Simulation summary

Calculations on orthorhombic Mg2ZrO4 in Pbam, no. 55 with DFT (PBEsol) yield a density ρ of 4.237 g/cc, an average nearest-neighbour interatomic distance of 2.040 Å, an a-axis length of 5.161 Å, a unit-cell edge length b of 9.958 Å, a lattice parameter c of 3.109 Å and an average Zr-site bond length (6 nearest neighbors) of 2.092 Å.